Simulation summary

Q: What does PBEsol ΔSCF on r²SCAN+rVV10 geometries give for a Ru atom (in O3Ru; bonded to 3 O, and to Si and 2 Ge of the surface) of reacted RuO4 (split into ORu (on Ge and Si), 2 × O (on Ge and Si) and O (on Si)) on buckled-dimer Si<sub>0.5</sub>Ge<sub>0.5</sub>(100)p(2×2) surface without adsorbates (surface coverage 0.82 nm⁻²) (remark: not checked against measurements; one random arrangement of the alloy; other products may be lower; less sure for a transition metal in a compound)?
A: The core-level Ru 3d5/2 binding-energy shift (relative to Ru bonded to 4 O in gaseous RuO4) is -10.45 eV.

Task: estimate the rev-vdW-DF2 result for the band of the bend of NH bonded to C and two Mo (mixed with the bend of CH bonded to two C and two Mo; the highest in wavenumber of 3 such; one mode per cell) at the reacting site after the step aniline → NHPh* + H* (aniline dissociates at a bond to H) on bare Mo(110) (1.1 nm² cell) (remark: such values missed their lab check in r2SCAN+rVV10; the product may have lower forms).
Answer: harmonic wavenumber 1130 cm-1

Q: What does B3LYP-D4/C-PCM give for the aqueous hydrolysis of the Si-N bond of Si(OSiH<sub>3</sub>)(NH<sub>2</sub>)<sub>2</sub>-NHSiH<sub>3</sub> (SiON cluster model) assisted by H<sub>3</sub>PO<sub>4</sub> (3 additional explicit water molecules, 1 M etchant, associative mechanism) (remark: this method missed its lab check; probably overstates the barrier, as another protonated group would leave first; another of the molecules may react from a side branch more easily; ωB97M-V's Si-N barriers are far below those from measured etch rates)?
A: The Gibbs energy rise at 25 °C (between the two points that set ωB97M-V's barrier) is 55.4 kJ/mol.

Q: What does TASK give for extra O atom at an interstitial site near the amorphous HfO<sub>2</sub>/amorphous SiO<sub>2</sub> interface (4.0 Å deep in the amorphous SiO<sub>2</sub> measured from interface #1, number of bonds: 2 to O for charge +2 e, 3 to Hf for charge -2 e) (remark: one site in one model; shallow levels aren't counted; the defect moves or rebonds away from this site; its depth differs with its charge)?
A: The stable charge with the Fermi level at the VBM of amorphous HfO2 is 1 e and the stable charge with the Fermi level at the CBM of amorphous HfO2 is -2 e.

Q: What does r²SCAN give for ZnO (P63mc) with Bi on 6.25% of the Zn sites (2.6×10²¹ cm⁻³) (periodic array of neutral dopants, at the undoped r2SCAN lattice, no spin-orbit coupling) (remark: not checked against measurements)?
A: The Fermi level above the conduction band edge (undoped host with as many electrons in jellium) is 1.785 eV.

Q: What does PBEsol ΔSCF on r²SCAN+rVV10 geometries give for a Cl atom (bonded to Hf of the surface) of reacted HCl (split into Cl (on Hf) and H (on O)) on amorphous HfO<sub>2</sub> with a surface fluorine density of 6.7 nm⁻² (surface coverage 0.84 nm⁻²) (remark: its lab check passed, but had no case like this; one small patch, and a learned potential made the glass; the surface is metastable, as it has a lower form; other products may be lower)?
A: The core-level Cl 2p3/2 binding energy (from the vacuum level of the adsorbate-free surface, calibrated to one measured line) is 203.39 eV.

Q: What does LDA give for polar orthorhombic (Pca21) Hf0.5Zr0.5O2 with Sr on 6.25% of the cation sites and compensating vacancies on 3.12% of the O sites ((001) film at +2% biaxial strain, one quasi-random Hf15Zr15Sr2O62 cell, uniform polarization reversal with oxygen crossing the cation planes, through Pbcm) (remark: the same calculation in r2SCAN+rVV10 missed its lab check; real films switch at far lower fields)?
A: The intrinsic coercive field from the path's steepest slope (forward) is 16.8 MV/cm and the intrinsic coercive field from the path's steepest slope (backward) is 16.9 MV/cm.

Task: estimate the PBEsol ΔSCF on HSE06 geometries result for a Si atom (bonded to 4 O at 1.60 to 1.75 Å; 2.5 Å from the defect's centre; 4.6 Å into the amorphous SiO2 from the interface at the Si face (0001) of 4H-SiC) at an O vacancy (charge +2; 5.4 Å into the amorphous SiO2 from the interface at the C face (000-1) of 4H-SiC) in a stack of nitrided SiO2 on the polar faces of 4H-SiC (remark: atoms' shifts narrowly missed their lab check; one small model of the interface; not converged with the cell's size; the frozen core made Si's shifts 12% too large in test molecules; includes this model's interface dipole).
Answer: core-level Si 2p binding-energy shift (relative to the mean line inside the 4H-SiC without the defect) 4.05 eV, initial-state part of the Si 2p shift (relative to the mean line inside the 4H-SiC without the defect) 2.73 eV and final-state (screening) part of the Si 2p shift (relative to the mean line inside the 4H-SiC without the defect) 1.32 eV

Task: estimate the DD-PBE0 on HSE06 geometries result for Mo on Ti's site in rutile TiO2 in P42/mnm (charge 0, spin 1, about C2h symmetry, nucleus: O with 2 Ti at 1.96 to 2.00 Å and 1 Mo at 1.97 Å, 1.97 Å from the atom with the most spin, mean of 2 alike).
Answer: isotropic ¹⁷O hyperfine coupling a 2.14 MHz, axial ¹⁷O hyperfine coupling b (A∥ = a + 2b) -3.44 MHz, quadrupole coupling eQVzz/h of ¹⁷O -1.19 MHz and net spin on the atom (in its Voronoi cell) 0.033 electrons

Task: estimate the PBEsol on HSE06 geometries result for a N dopant on an O site complexed with a Ti dopant on an In site (N<sub>O</sub>–Ti<sub>In</sub>) in bixbyite indium sesquioxide (charge +3, spin 1/2, on the In site with 6 O at a mean 2.19 Å, about C1 symmetry, nucleus: O with 1 N at 1.34 Å and 1 Ti at 1.98 Å, 1.34 Å from the atom with the most spin).
Answer: isotropic ¹⁷O hyperfine coupling a -11.2 MHz, axial ¹⁷O hyperfine coupling b (A∥ = a + 2b) -44.4 MHz, quadrupole coupling eQVzz/h of ¹⁷O -8.70 MHz and net spin on the atom (in its Voronoi cell) 0.269 electrons

Task: estimate the HSE result for Pt at an interstitial site (Pt<sub>i</sub>) in MgZn<sub>3</sub>Se<sub>4</sub> in P-43m, no. 215 (alloy with an ordered atomic arrangement) (remark: a lower state may be missing; spin-orbit coupling matters here, and is left out; less sure for a partly filled d or f shell; the host's gap may be too narrow; this method missed its lab check).
Answer: transition level above valence band (+2/+1) 0.43 eV, transition level below conduction band (+2/+1) 2.21 eV, transition level above valence band (+1/0) 0.74 eV and transition level below conduction band (+1/0) 1.90 eV

Q: What does LAK on r²SCAN geometries give for an O atom (bonded to 4 In; 3.24 Å from the defect) at an O vacancy holding one H (charge +1; as H on metal; the missing O was bonded to 3 In and 1 Zn; nearest metals Zn at 2.0 Å, In at 2.1 Å, In at 2.2 Å, In at 2.8 Å and In at 3.5 Å) in amorphous In-Zn oxide (In:Zn = 2:1) (remark: such values missed their lab check; a learned potential made the glass)?
A: The quadrupole coupling C_Q of ¹⁷O is 2.13 MHz.

Task: estimate the PBEsol ΔSCF on HSE06 geometries result for a Ga atom (bonded to 1 O at 1.83 Å and 2 As at 2.45 to 2.47 Å; 3.2 Å from the defect's centre; 0.6 Å into the In0.5Ga0.5As from the interface) at an O vacancy (charge 0; 0.8 Å into the amorphous Al2O3 from the interface) in a stack of Al<sub>2</sub>O<sub>3</sub> on the cation-terminated In<sub>0.5</sub>Ga<sub>0.5</sub>As(001) surface (remark: atoms' shifts narrowly missed their lab check; one small model of the interface; the alloy is an ordered stand-in; atoms move off their sites).
Answer: core-level Ga 2p binding-energy shift (relative to the mean line inside the In0.5Ga0.5As without the defect) 0.62 eV, initial-state part of the Ga 2p shift (relative to the mean line inside the In0.5Ga0.5As without the defect) 0.34 eV and final-state (screening) part of the Ga 2p shift (relative to the mean line inside the In0.5Ga0.5As without the defect) 0.28 eV

Q: What does r²SCAN ΔSCF give for Ca on Al's site next to a vacancy of N in wurtzite AlN in P63mc (charge -2, atom: Ca with 4 N at 2.22 to 2.96 Å and 1 Al at 2.82 Å, part of the defect) (remark: such values missed their lab check, which had only other elements)?
A: The core-level Ca 2p binding-energy shift (relative to Ca on Al's site at charge -1) is -1.18 eV, the initial-state part of the Ca 2p shift (relative to Ca on Al's site at charge -1) is -0.38 eV and the final-state (screening) part of the Ca 2p shift (relative to Ca on Al's site at charge -1) is -0.80 eV.

Q: What does HSE give for a substitutional Bi atom complexed with a vacancy (Bi<sub>Si</sub>–V<sub>Si</sub>) in diamond cubic silicon in Fd-3m, no. 227 (lowest-energy configuration for each charge state) (remark: the spin is unsure; it may have changed its form; a charge isn't stable at this strain)?
A: The transition level above the valence band top at -2% biaxial strain in the (001) plane in the most favourable orientation (+1/0) is -0.207 eV.

Task: estimate the PBEsol on rescaled r²SCAN geometries result for O bound to the V vacancy in vanadium monocarbide (VC) in Fm-3m, no. 225 (5-fold V-coordinated O, matrix C moved away from the lattice positions, vacancy E<sub>f</sub> included, relative to O in O<sub>2</sub>(g) and removed V in its elemental phase) (remark: not checked against measurements; run without spin, though r2SCAN would give the crystal moments).
Answer: solution energy (without zero-point energy) 0.87 eV and solution energy (with zero-point energy from r2SCAN) 0.89 eV